DFT results

Ti2Si (I4/mcm) | GGA-PBEsol | lowest optical phonon frequency at Γ (imaginary shown as negative) 160.2 cm^-1
B2CdGeO6 (R-3, No. 148) | GGA-PBEsol | lowest optical phonon frequency at Γ (imaginary shown as negative) 140.9 cm^-1 | ⟨ε∞⟩ 3.697 | orientation-averaged phonon thermal conductivity at 300 K 10.06 W/mK | phonon thermal conductivity perpendicular to the c-axis at 300 K 11.54 W/mK | lattice thermal conductivity parallel to c (300 K) 7.107 W/mK | average κL at 300 K (isotopically pure) 10.34 W/mK
ordered Sn0.25Si0.75 (Pmmn, No. 59) | AM05 | lowest optical phonon frequency at Γ (imaginary shown as negative) 69.02 cm^-1
δ-Al3Ni2, +0.75% shear strain between [0001] and [11-20] | GGA-PBEsol | lowest optical phonon frequency at Γ (imaginary shown as negative) 202.4 cm^-1
PbS4Te2Zn5 (Cm, No. 8) | HSE | lowest optical phonon frequency at Γ (imaginary shown as negative) 28.96 cm^-1
ordered CaAuP0.5As0.5 (P3m1, No. 156), at 4 GPa | HSE | lowest optical phonon frequency at Γ (imaginary shown as negative) 24.95 cm^-1
TaIrSi (F-43m), -0.75% biaxial strain in the (001) plane | GGA-PBEsol | lowest optical phonon frequency at Γ (imaginary shown as negative) 203.2 cm^-1 | orientation-averaged phonon thermal conductivity at 300 K 50.41 W/mK | phonon thermal conductivity perpendicular to the c-axis at 300 K 50.87 W/mK | lattice thermal conductivity parallel to c (300 K) 49.49 W/mK | average κL at 300 K (isotopically pure) 50.97 W/mK
In2AsN (P4/mmm), at 4 GPa | HSE | lowest optical phonon frequency at Γ (imaginary shown as negative) -186.2 cm^-1